{"compound": "Al2CeGe2", "space_group": "P-3m1", "method": "optB86b-vdW+SOC", "net magnetic moment [μB per atom]": 0.17}
{"compound": "AuMoV2", "space_group": "P4/nmm", "method": "HSE03", "computed band gap [eV]": 0.00}
{"compound": "FeMnNiPd", "space_group": "P3m1", "system": "Pt_Ni, dopant: Pt, 25%", "method": "r²SCAN", "remark": "doubtful", "net spin moment of the cell [μB]": 28.93}
{"compound": "Ge3HfN3Sc8", "space_group": "Cm", "system": "distant dopant pair", "method": "PBEsol", "remark": "doubtful: the reference from which the result counts may be unsound", "interaction energy of the pair (negative for attraction) [eV]": 0.190}
{"compound": "BiBr5Sr4", "space_group": "C2/m", "method": "PBEsol", "remark": "without LO-TO splitting", "highest zone-center phonon frequency [cm⁻¹]": 150}
{"compound": "Ag2Cr3S8Ta", "space_group": "R-3m", "method": "PBEsol", "remark": "doubtful: the moment doesn't fit the electron count, so bands are partly filled on this k-mesh", "density of states within about 0.4 eV of the Fermi level [states/eV per atom]": 0.280, "spin polarisation near the Fermi level [%]": 45.11, "largest spin moment on one atom [μB]": 2.726}
{"compound": "AcHO", "space_group": "R-3m", "system": "(10-10) surface plane, t_film = 7.2 Å", "method": "HISS", "computed smallest direct gap [eV]": 3.956}
{"compound": "In3Ga4Ge2", "space_group": "P-62m", "method": "PBEsol", "computed band gap [eV]": 0.00}
{"compound": "Mg2Rh2Si", "space_group": "P4/mbm", "system": "(100) surface plane, t_film = 6.1 Å", "method": "PET-OMat-S (machine-learned potential)", "surface energy [J/m²]": 1.74}
{"compound": "Fe2Hf3In", "space_group": "P4/mmm", "method": "PET-OMat-S (machine-learned potential)", "remark": "without LO-TO splitting", "highest zone-center phonon frequency [cm⁻¹]": 232}
{"compound": "Ac2MgO4", "space_group": "I4/mmm", "system": "Va_Ac⁰, 35 atoms/cell", "method": "r²SCAN", "mean outward shift of the defect site's first shell of neighbours [Å]": 0.236, "largest shift of a host atom [Å]": 0.317}
{"compound": "SnZr2", "space_group": "I4/mmm", "method": "HSE06", "computed band gap [eV]": 0.00}